Simulation summary

We ran rev-vdW-DF2 on the reaction P2* → 2 P* on Ru/Si-terminated CsCl-type RuSi(110) and found that its r‡(P–P), breaking bond is 3.54 Å, its magnitude of the TS imaginary frequency with the slab atoms held fixed is 124 1/cm, its transition-state net Bader charge of the adsorbate is -0.62 e and its ZPE correction to the forward barrier is -0.01 eV.
When an O atom (bonded to 2 In, 1 Ga and 1 Zn; 3.74 Å from the defect) at an O vacancy (charge +2; the missing O was bonded to 1 In, 1 Ga and 1 Zn; nearest metals In at 2.1 Å, Ga at 2.3 Å, Zn at 2.4 Å, In at 3.0 Å and In at 3.4 Å) in amorphous form of InGaZnO4 is calculated with r2SCAN (remark: such values missed their lab check; a learned potential made the glass), the nuclear quadrupole coupling constant C_Q of ¹⁷O is -2.20 MHz and the quadrupolar asymmetry parameter ηQ is 0.80.
We ran DD-PBE0 on interstitial H in amorphous In-Zn oxide (In:Zn = 1:3) (remark: a learned potential made the glass; not checked against measurements; some of its traps are shallow in r2SCAN, and may ionise in a larger cell) and found that its standard deviation among sites of the energy of the hydroxyl form with two neighbouring trapped electrons minus that of the hydride form in the -1 charge state is 0.45 eV.
When selenium occupying the silicon site at a single Shockley fault with (4,2) stacking on the (0001) plane of CSi (P6_3mc) (6H polytype, Zhdanov symbol read towards the Si-terminated face, charge state q = 0) is calculated with r2SCAN (remark: not checked against measurements; a lower structure may be missing), the segregation energy at the site closest to the fault plane (negative = bound) is 0.116 eV and the E_seg at the most stable site near the fault, negative for binding is -0.001 eV.
We ran r²SCAN with half a core hole on the mean spectrum of 8 random O atoms in amorphous InGaZnO_x (In/Ga/Zn molar ratio 2/1/2) (no defects, quench #4, broadening = 1 eV, energy calibrated to expt. ZnO peak) (remark: not checked against measurements; a learned potential made the glass) and found that its X-ray absorption cross-section σ at O K-edge peak 1 of 2 is 1.02 Mb and its X-ray absorption cross-section σ at the 2nd of 2 O K-edge peaks is 0.95 Mb.
When a substitutional vanadium impurity at the Ge site in ordered Ge0.25Si0.75 (P-4m2) (chemically ordered alloy) is calculated with r2SCAN (remark: may be far off, from a poor partition), the Bader charge of the V atom in charge state 0 is 0.93 e and the Bader charge of the V atom in charge state -1 is 0.94 e.
When H2 adsorbed on clean (110) surface of tungsten (1.13 nm² periodic slab model) is calculated with r²SCAN+rVV10 (remark: the adsorbed molecule has a nearly broken bond), the change in the surface-normal dipole moment per cell on adsorption, positive if its positive end is on the vacuum side is 0.10 e Å, the work function change ΔΦ on adsorption is -0.17 eV, the ZPVE contribution to the adsorption energy is 0.08 eV and the harmonic entropy change of adsorption, ΔS_ads(250 °C, 1 bar) is -110 J/(mol K).
When gamma′-NNi4 is calculated with RPBE//rev-vdW-DF2 (remark: not checked against measurements), the formation energy is 0.2 eV atom⁻¹.
We ran rev-vdW-DF2 on the reaction 29/4 NiSi2(s) + NiCp(NO)(g) → 1/4 Si3N4(s) + 33/4 NiSi(s) + 1/2 SiO2(s) + 5 SiC(s) + 5/2 H2(g) (remark: this method missed its lab check, putting depositions too far uphill) and found that its reaction energy without zero-point or thermal corrections is -11.01 eV, its ΔG at 200 °C with each gas at 1 bar is -11.57 eV, its ΔG at 300 °C with each gas at 1 bar is -11.58 eV and its ΔG at 400 °C with each gas at 1 bar is -11.60 eV.
When normal Ge-Ge bond near the interface between Ge(001) and GeO2 (1.1 Å into the Ge from interface 1, total charge 0, reaction: among the atoms of Ge-Ge + NH3, a step that breaks Ge-Ge, Ge-Ge, Ge-N and N-H and forms Ge-H, Ge-N and Ge-H) is calculated with r²SCAN + harmonic transition-state theory (remark: one path at one site in one model; a more direct path may be much lower; only H's modes are counted; no tunnelling; not checked against measurements), the KIE (kH/kD) of the forward reaction at 125 °C is 6.0, the KIE (kH/kD) of the forward reaction at 400 °C is 2.9, the reverse H/D kinetic isotope effect at 125 °C is 1.7 and the reverse H/D kinetic isotope effect at 400 °C is 1.5.
We ran HSE06 on O_i defect in amorphous In-Ga-Zn oxide, cation ratio In:Ga:Zn = 5:1:3 (at a site where it rests at charge 0 as a peroxide ion, with O bonded to Zn at 2.02 Å, Zn at 2.03 Å, In at 2.40 Å, and O bonded to In at 2.13 Å, In at 2.14 Å, Fermi level at the conduction band minimum, against ½O2) (remark: a learned potential made the glass; not checked against measurements, and a related check on crystals missed; a single hole may be bound too weakly; one site in one model; includes a lasting rearrangement of the glass) and found that its energy required to form the defect in charge state -1 is 0.58 eV.
We ran ωB97M-V//ωB97X-D3(BJ) on gas-phase bond cleavage in GeF(NH2)3⁻ yielding Ge(NH2)3 + F⁻ (remark: not checked against measurements; the ion is at best metastable) and found that its 0 K dissociation energy is 1.82 eV.